Formula  Symmetry  Method  MLIP-relaxed volume [Å3/atom]  Energy of formation from structural optimisation using only a machine-learning force field [eV per atom]  Energy above the hull after geometry optimization with a machine-learning force field alone [meV atom⁻¹]
CaReH8  Amm2  a learned potential, which relaxed it where DFT didn't  8.53  -0.079  127
Sr4In4N  Pmmm  a learned potential, which relaxed it where DFT didn't  27.77  -0.508  59
AuGaLa  I4_1md  a learned potential, which relaxed it where DFT didn't  23.90  -0.770  80
Ba2PdSi  Amm2  a learned potential, which relaxed it where DFT didn't  30.90  -0.538  50
Bi3CsPbPt3  R-3m  a learned potential, which relaxed it where DFT didn't  31.89  -0.168  81
HgTiO3  C2/m  a learned potential, which relaxed it where DFT didn't  13.61  -2.116  24
PSScTi  R3m  a learned potential, which relaxed it where DFT didn't  16.65  -1.578  119
Al3BTa2Zr3  P6_3/mcm  a learned potential, which relaxed it where DFT didn't  17.33  -0.489  53
GaPdRh  Pnma  a learned potential, which relaxed it where DFT didn't  13.91  -0.604  17
CoBeP  F-43m  a learned potential, which relaxed it where DFT didn't  11.12  -0.300  168
Ba3Bi2Li4Si2  Immm  a learned potential, which relaxed it where DFT didn't  27.03  -0.661  64
BiINa2O2  C2/c  a learned potential, which relaxed it where DFT didn't  23.82  -1.400  67
I5La6Si4  Amm2  a learned potential, which relaxed it where DFT didn't  32.70  -1.208  65
CaSb4Sn4Te  I4/mmm  a learned potential, which relaxed it where DFT didn't  28.93  -0.318  89
B2Mo2Ru  P4/mbm  a learned potential, which relaxed it where DFT didn't  10.95  -0.304  88
LuRu3Si2  P6/mmm  a learned potential, which relaxed it where DFT didn't  15.57  -0.604  130
CF2Hf2In3  P-3m1  a learned potential, which relaxed it where DFT didn't  19.10  -1.399  226
CdO6V2  C2/m  a learned potential, which relaxed it where DFT didn't  13.25  -2.184  -15
C2TcY  Amm2  a learned potential, which relaxed it where DFT didn't  13.22  -0.165  198
ILa2Sn2  P6_3/mmc  a learned potential, which relaxed it where DFT didn't  32.78  -0.863  277
CaN2Tc  P6_3/mmc  a learned potential, which relaxed it where DFT didn't  11.16  -0.435  103
RbLiTe  P63/mmc  the learned potential PET-MAD, at its own relaxed structure and not DFT's  34.04  -1.232  40
AgMgO2  P63/mmc  a learned potential, which relaxed it where DFT didn't  12.16  -1.309  288
CaF4Pb3  P4/mmm  a learned potential, which relaxed it where DFT didn't  18.69  -2.293  180